First-principles data

Task: estimate the LAK on r2SCAN geometries result for an In atom (neighbours O at 2.05, 2.08, 2.08 and 2.21 Å; nearest metal Ga at 3.08 Å; 2.44 Å from the defect) at an O vacancy (charge +1; the missing O was bonded to 2 In and 1 Ga; nearest metals Ga at 1.8 Å, In at 2.3 Å, In at 2.4 Å, Ga at 3.2 Å and In at 3.4 Å) in amorphous InGaZnO4 of low density (5.24 g/cm³) (remark: a learned potential made the glass; this form is never the stable one in HSE06).
Answer: l = 0 component of the spin population in the atom's PAW augmentation sphere 0.003 electrons, p component of the local spin magnetization in the PAW sphere 0.001 electrons and nd↑ − nd↓ in the atom's PAW sphere 0.003 electrons

Task: estimate the r²SCAN result for a Ga atom (neighbours O at 1.83, 1.84 and 1.97 Å; H at 1.61 Å; nearest metal Zn at 2.93 Å; 1.61 Å from the defect) at an O vacancy holding one H (charge 0; as H on metal; the missing O was bonded to 1 In, 1 Ga and 2 Zn; nearest metals Ga at 1.8 Å, Zn at 2.3 Å, In at 2.5 Å, Zn at 2.5 Å and Ga at 3.4 Å) in In-Ga-Zn oxide (amorphous, 1:1:2 metal atomic ratio) (remark: a learned potential made the glass; this form is never the stable one in HSE06).
Answer: l = 0 component of the spin population in the atom's PAW augmentation sphere 0.018 electrons, p component of the local spin magnetization in the PAW sphere 0.025 electrons and nd↑ − nd↓ in the atom's PAW sphere 0.003 electrons

Task: estimate the r²SCAN result for an In atom (neighbours O at 2.05, 2.12, 2.14 and 2.32 Å; nearest metal Zn at 3.21 Å; 1.99 Å from the defect) with the most spin in its sphere at an O vacancy (charge +1; the missing O was bonded to 3 In and 1 Zn; nearest metals In at 2.0 Å, In at 2.3 Å, Zn at 2.4 Å, In at 2.4 Å and Zn at 3.2 Å) in In-Ga-Zn oxide (amorphous, 4:1:1 metal atomic ratio) (remark: a learned potential made the glass; it may ionize in a larger cell; this form is never the stable one in HSE06).
Answer: l = 0 component of the spin population in the atom's PAW augmentation sphere 0.085 electrons, p component of the local spin magnetization in the PAW sphere 0.065 electrons and nd↑ − nd↓ in the atom's PAW sphere 0.007 electrons

Q: What does HSE06 on r2SCAN geometries give for an In atom (neighbours O at 2.08, 2.09, 2.09 and 2.11 Å; nearest metal Zn at 2.99 Å; 2.49 Å from the defect) at an O vacancy (charge +1; the missing O was bonded to 1 In and 4 Zn; nearest metals Zn at 2.0 Å, Zn at 2.0 Å, Zn at 2.0 Å, In at 2.5 Å and Zn at 2.7 Å) in amorphous In-Zn oxide (In:Zn = 1:5) (remark: a learned potential made the glass; it may ionize in a larger cell; this form is never the stable one in HSE06)?
A: The l = 0 component of the spin population in the atom's PAW augmentation sphere is 0.004 electrons, the p component of the local spin magnetization in the PAW sphere is 0.003 electrons and the nd↑ − nd↓ in the atom's PAW sphere is 0.003 electrons.

Q: What does HSE06 on r2SCAN geometries give for an H atom (neighbours Zn at 1.77 Å (which has 5 O); nearest O at 2.33 and 2.33 Å; H at 2.25 Å) with the most spin in its sphere at an O vacancy holding two H (charge +1; as two H on metals; the missing O was bonded to 3 Ga and 1 Zn; nearest metals Ga at 1.8 Å, Ga at 2.0 Å, Ga at 2.4 Å, Zn at 2.5 Å and Ga at 3.5 Å) in In-Ga-Zn oxide (amorphous, 1:4:1 metal atomic ratio) (remark: a learned potential made the glass; the structure isn't a minimum in HSE06; this form is never the stable one in HSE06)?
A: The l = 0 component of the spin population in the atom's PAW augmentation sphere is 0.293 electrons.

Task: estimate the r²SCAN result for an In atom (neighbours O at 2.04, 2.07, 2.09 and 2.14 Å; nearest metal Zn at 3.29 Å; 2.37 Å from the defect) at an O vacancy (charge +1; the missing O was bonded to 2 In, 1 Ga and 1 Zn; nearest metals In at 2.1 Å, Zn at 2.2 Å, In at 2.4 Å, Ga at 3.0 Å and Zn at 3.1 Å) in amorphous In-Ga-Zn oxide (In:Ga:Zn = 1:3:2) (remark: a learned potential made the glass; this form is never the stable one in HSE06).
Answer: l = 0 component of the spin population in the atom's PAW augmentation sphere 0.005 electrons, p component of the local spin magnetization in the PAW sphere 0.004 electrons and nd↑ − nd↓ in the atom's PAW sphere 0.002 electrons

Q: What does r²SCAN give for an O atom (neighbours Ga at 1.89 Å (which has 5 O), Ga at 1.96 Å (4 O), Ga at 2.02 Å (4 O), In at 2.58 Å (5 O); H at 2.29 Å; 1.7 Å from the defect) at an O vacancy holding one H (charge 0; as H on metal; the missing O was bonded to 3 Ga; nearest metals Ga at 1.7 Å, Ga at 1.8 Å, Ga at 2.2 Å, Ga at 3.4 Å and Ga at 3.5 Å) in amorphous In-Ga-O with In:Ga = 1:5 (remark: a learned potential made the glass; it may ionize in a larger cell; this form is never the stable one in HSE06)?
A: The l = 0 component of the spin population in the atom's PAW augmentation sphere is 0.014 electrons and the p component of the local spin magnetization in the PAW sphere is 0.081 electrons.

Task: estimate the r²SCAN result for an O atom (neighbours Ga at 1.78 Å (which has 3 O), Ga at 1.85 Å (4 O), Zn at 2.10 Å (5 O); 3.04 Å from the defect) at an O vacancy (charge +1; the missing O was bonded to 1 Ga and 3 Zn; nearest metals Ga at 1.8 Å, Zn at 1.9 Å, Zn at 2.1 Å, Zn at 2.6 Å and Ga at 3.1 Å) in In-Ga-Zn oxide (amorphous, 1:3:6 metal atomic ratio) (remark: a learned potential made the glass; this form is never the stable one in HSE06).
Answer: l = 0 component of the spin population in the atom's PAW augmentation sphere 0.003 electrons and p component of the local spin magnetization in the PAW sphere 0.046 electrons

Q: What does HSE06 on r2SCAN geometries give for an H atom (nearest O at 0.977 and 2.46 Å; its O has Ga at 1.91 Å (which has 4 O), Zn at 1.99 Å (4 O), Zn at 2.46 Å (5 O)) at interstitial H (charge 0; as a hydroxyl; nearest metals Ga at 2.4 Å, Zn at 2.5 Å, Ga at 2.6 Å, Zn at 2.7 Å and Zn at 2.8 Å) in amorphous Ga-Zn-O with Ga:Zn = 1:2 (remark: a learned potential made the glass; this form is never the stable one in HSE06)?
A: The l = 0 component of the spin population in the atom's PAW augmentation sphere is -0.002 electrons.

Task: estimate the r²SCAN result for a Zn atom (neighbours O at 1.92, 1.98, 1.98 and 2.02 Å; nearest metal Zn at 3.06 Å; 4.19 Å from the defect) at interstitial H (charge 0; as H on metal; nearest metals Zn at 1.7 Å, In at 2.1 Å, In at 2.4 Å, In at 3.0 Å and In at 3.3 Å) in amorphous In-Zn-O with In:Zn = 1:1 (remark: a learned potential made the glass; the structure isn't a minimum in HSE06; this form is never the stable one in HSE06).
Answer: l = 0 component of the spin population in the atom's PAW augmentation sphere -0.002 electrons, p component of the local spin magnetization in the PAW sphere 0.000 electrons and nd↑ − nd↓ in the atom's PAW sphere 0.013 electrons

Q: What does r²SCAN give for an H atom (neighbours Zn at 1.86 Å (which has 3 O), In at 2.09 Å (5 O); nearest O at 2.67 and 2.71 Å; H at 0.930 Å) at an O vacancy holding two H (charge +1; as H2; the missing O was bonded to 2 In, 1 Ga and 1 Zn; nearest metals Zn at 2.3 Å, In at 2.3 Å, In at 2.5 Å, Ga at 2.5 Å and In at 3.3 Å) in In-Ga-Zn oxide (amorphous, 1:2:1 metal atomic ratio) (remark: a learned potential made the glass; this form is never the stable one in HSE06)?
A: The l = 0 component of the spin population in the atom's PAW augmentation sphere is 0.055 electrons.

Q: What does HSE06 on r2SCAN geometries give for an In atom (neighbours O at 2.06, 2.12, 2.14 and 2.38 Å; nearest metal Zn at 2.93 Å; 1.84 Å from the defect) with the most spin in its sphere at an O vacancy (charge +1; the missing O was bonded to 3 In; nearest metals In at 1.8 Å, In at 2.3 Å, In at 3.4 Å, In at 3.6 Å and In at 3.7 Å) in amorphous In-Zn-O with In:Zn = 2:1 (remark: a learned potential made the glass; it may ionize in a larger cell; this form is never the stable one in HSE06)?
A: The l = 0 component of the spin population in the atom's PAW augmentation sphere is 0.136 electrons, the p component of the local spin magnetization in the PAW sphere is 0.075 electrons and the nd↑ − nd↓ in the atom's PAW sphere is 0.005 electrons.